When Ba2GeTcO6 in Cmmm is calculated with r2SCAN+rVV10, the magnetic moment per atom is 0.00 μB/atom. We ran DFT-r2SCAN on GaTeI in No. 156 and found that its magnetic moment per atom is 0.00 μB/atom. When tungsten molybdenum rhenium carbide (W2Mo2ReC5) in No. 187 is calculated with DFT-PBE, the magnetic moment per atom is 0.00 μB/atom. When intermetallic Nd3Tl4 in No. 148 is calculated with DFT-PBE (remark: 4f moments left out), the magnetic moment per atom is 0.00 μB/atom. When RbPtTl3Pb in Pmm2 is calculated with DFT-HSE06, the magnetic moment per atom is 0.00 μB/atom. We ran r2SCAN+U on lithium chromium molybdenum oxide (LiCrMoO4) in No. 20 and found that its magnetic moment per atom is 0.00 μB/atom. We ran r2SCAN+U on gold vanadium fluoride (Au2V2F15) in No. 12 (remark: the magnetic order is undecided) and found that its magnetic moment per atom is 0.05 μB/atom. We ran r2SCAN+rVV10 on BiBO3 (bismuth orthoborate) in No. 4 and found that its magnetic moment per atom is 0.00 μB/atom.